Computed values

compound  space group  system  functional  remark  γ_surf [J/m²]
intermetallic Ti₄Al₃(0001) slab  P6₃/m  11.2 Å film  HSE06 hybrid DFT  doubtful: it includes the strain energy of another functional's geometry  1.96
intermetallic Y₂RuCo(110) slab  Fm3̄m  9.4 Å film  HSE12s  doubtful: it includes the strain energy of another functional's geometry  -0.05
Li2ZrO3  Cmmm  (010) surface, 14.2 Å film  r2SCAN meta-GGA  doubtful: the cell isn't fully relaxed  0.67
intermetallic Sr₄ZnIn₃(110) slab  P4/mmm  8.3 Å film  HSE06 hybrid DFT  doubtful: it includes the strain energy of another functional's geometry  0.55
Nb2Ru  P-3m1  (10-10) surface, 7.8 Å film  r2SCAN meta-GGA  -  2.74
intermetallic CoPdNi₄(112̄0) slab  P3m1  3.8 Å film  EAM (force field)  -  1.97
intermetallic NbSn₂(100) slab  I4/mmm  9.1 Å film  DFT (PBEsol)  -  1.71
iridium boride (IrB)  Pnma  (001) facet, 8.1 Å film  r2SCAN meta-GGA  doubtful: it includes the strain energy of another functional's geometry  2.48
Hg3ZnS4  Cm  (010) surface, 10.1 Å film  MACE-MPA-0 (machine-learned potential)  -  0.19
Mg3Y4Bi  R-3m  (11-20) surface, 13.3 Å film  DFT (PBEsol)  -  0.95
rubidium potassium iodide (RbK₂I₃)  P3̄m1  (112̄0) facet, 12.6 Å film  HSE06 hybrid DFT  -  0.17
intermetallic MgYNiCu(110) slab  F4̄3m  9.2 Å film  DFT (PBEsol)  -  1.13
SmTiGe  I4/mmm  (100) surface, 4.0 Å film  PET-OMat-S (machine-learned potential)  -  1.23
intermetallic Ba₄Rh₂AuZn(112̄0) slab  P6̄m2  11.3 Å film  PET-OMat-S (machine-learned potential)  -  0.39
nickel gallium silicide (Ni₅Ga₂Si)  I4/mmm  (100) facet, 5.4 Å film  r2SCAN+rVV10  doubtful: it includes the strain energy of another functional's geometry  2.05
intermetallic SrIrZn₂(101̄0) slab  P6₃/mmc  7.4 Å film  r2SCAN+D3(BJ)  doubtful: it includes the strain energy of another functional's geometry  1.26
ruthenium iron iridium silicide (RuFeIrSi)  F4̄3m  (110) facet, 4.2 Å film  HSE06 hybrid DFT  doubtful: it includes the strain energy of another functional's geometry  2.27
hafnium sulfide (Hf₂S)  P6₃/mmc  (112̄0) facet, 5.0 Å film  HSE06 hybrid DFT  doubtful: it includes the strain energy of another functional's geometry  2.00
AgAuAl2O4  P-6m2  (11-20) surface, 7.2 Å film  DFT (PBEsol)  -  1.41
scandium gallium nitride (ScGaN₂)  C2/m  (010) facet, 4.6 Å film  DFT (PBEsol)  doubtful: the cell's symmetry or starting geometry may have kept it from a lower structure  2.67
NiAs-type ScTe(112̄0) slab  -  18.2 Å film  DFT (PBEsol)  -  0.84
VPtB  Cmcm  (001) surface, 4.4 Å film  HSE06 hybrid DFT  doubtful: it includes the strain energy of another functional's geometry  3.00
Mn₄AlC₂As(112̄0) slab  P6̄m2  7.3 Å film  MACE-MPA-0 (machine-learned potential)  -  1.70
AgPbAsS3  P21/c  (001) surface, 3.6 Å film  vdW-DF-C09  doubtful: it includes the strain energy of another functional's geometry  0.42
scandium iron aluminum germanide (Sc₂FeAl₄Ge₂)  I4/mmm  (101) facet, 7.8 Å film  rev-vdW-DF2  -  1.66
yttrium gold aluminum silicide (Y₃AuAl₃Si₂)  P6̄2m  (101̄0) facet, 17.9 Å film  SevenNet-l3i5 (machine-learned potential)  -  1.12
intermetallic Sc₅Ru₄Rh(110) slab  P4/mmm  9.0 Å film  optB88-vdW  doubtful: it includes the strain energy of another functional's geometry  2.06
Mg2Cd3Se2Te3  Imm2  (100) surface, 8.9 Å film  SevenNet-0 (machine-learned potential)  doubtful: the cells may differ in a second way, such as a distortion that only some of them made, so their differences needn't come from the stated change  0.24
intermetallic CaLaPdAu(110) slab  F4̄3m  10.2 Å film  r2SCAN+SOC  -  0.79
intermetallic Sc₂NiAg(110) slab  P4/mmm  6.7 Å film  PET-OMat-S (machine-learned potential)  -  1.07
FeAl3  P42/mnm  (001) surface, 12.6 Å film  r2SCAN meta-GGA  -  2.29
K₃OBr(100) slab  P4/mbm  10.9 Å film  SevenNet-0 (machine-learned potential)  -  0.19